| Crystal | System | Method | Remark | Result |
|---|---|---|---|---|
| non-crystalline SiO₂ with 4.1 surface OH groups per square nanometer | reaction OH* + tBuCOOH → O2CtBu* + H2O (tBuCOOH = pivalic acid), 1.45 nm² supercell, gas pressure 10 Pa | transition-state theory on r²SCAN+rVV10 | this method missed its lab check on sticking probabilities; one patch of a glass that a learned potential made; the saddle covers only part of the step; the slab has a lower form | Arrhenius activation energy of the reaction from the adsorbed state (250 °C) 1.19 eV; log10 of the prefactor of the reaction from the adsorbed state in s⁻¹ (250 °C) 12.5; log10 of the rate constant of the reaction from the adsorbed state in s⁻¹ (250 °C) 1.0; log10 of the reverse rate constant in s⁻¹ (250 °C) 7.7; log10 of the reaction probability per collision (250 °C) -5.9 |
| a-Si₃N₄ surface bearing 4.3 NH₂ groups and 4.3 NH groups per nm² | reaction N-H* + MoO2Cl2 → N-MoO2Cl* + HCl at a full inhibitor layer of benzoic acid (bound by PhCOOH + NH2* → C7H5O2* + NH3; 4.3 per nm²), 1.16 nm² supercell, gas pressure 10 Pa | transition-state theory on optB88-vdW//r²SCAN+rVV10 | not checked against measurements; an unconfirmed saddle; its edge-sharing tetrahedra may be unusually reactive; one patch of a glass that a learned potential made; the slab has a lower form; with estimated vibrations | Arrhenius activation energy of the reaction from the adsorbed state (400 °C) 2.47 eV; log10 of the rate constant of the reaction from the adsorbed state in s⁻¹ (400 °C) -6.1; log10 of the reaction probability per collision (400 °C) -19.8 |